Simulation summary

PET-MAD-S 1.6 (machine-learned potential) run on SrS3 (P-421m) finished: B0 = 43 GPa